DFT results

Hg2ZnTe3 in C2 by PBE => Hill-averaged shear modulus G$_H$ 10.74 GPa, aggregate Young's modulus Y (VRH) 26.47 GPa, VRH Poisson's ratio 0.232, isotropic aggregate V$_P$ 2.040 km s⁻¹, S-wave velocity of the polycrystalline material 1.206 km s⁻¹
orthorhombic HfSn$_2$SiO$_8$ in Cmm2, orthorhombic, -0.75% uniaxial strain along [010] by PBEsol => calculated lowest direct bandgap 1.990 eV